Computed values

At the PBEsol level, the (11-20) face of Si2CGe [No. 156] (film thickness 8.5 Å) shows a surface energy γ of 0.39 J/m^2.